Ga-Zn-O in the amorphous phase (Ga:Zn at. ratio 1:1), O atom (bonded to 2 Ga and 2 Zn at 1.87 to 2.12 Å), melt-quench model no. 1, without defects / r2SCAN with semicore states (remark: such values missed their lab check; a learned potential made the glass) / ¹⁷O NMR quadrupolar coupling parameter C_Q: -3.49 MHz
3C-SiC (space group F-43m), Cl incorporated on the C sublattice, defect charge +3, carrier-phonon scattering not included / HSE06 (partly with r2SCAN force constants) + T-matrix and Boltzmann transport (remark: the same calculation in r2SCAN missed its lab check on dopants that give free carriers; the defect's scattering is probably a little low; may not be converged in the phonon mesh; from a small supercell, whose images affect the defect strongly) / critical defect concentration for a 10% drop in κL at room temperature: 4.7e+18 per cm³ / critical defect concentration for a 50% drop in κL at room temperature: 9.3e+19 per cm³
wurtzite Al0.75Sc0.25N doped with Hf (6.25% of cation sites), charge-compensated by cation vacancies (2.08% of cation sites), (0001) epitaxial film, +2% biaxial strain, alloy modeled by one Al32Sc12Hf3N48 SQS / r2SCAN+rVV10 (remark: this method missed its lab check; functionals disagree widely) / squared thickness-mode coupling factor k_t²: 30.5 %
cubic W (space group Im-3m), ledge along [1-10] on the (110)-oriented surface, obtained from the unreconstructed stepped (5 5 -2) surface with single-layer steps and 7.9 Å terraces / LDA on rescaled PBEsol geometries (remark: such dipoles came out smaller than the few measured ones) / dipole moment per step-edge period μ_step (positive for a work function decrease): 0.423 D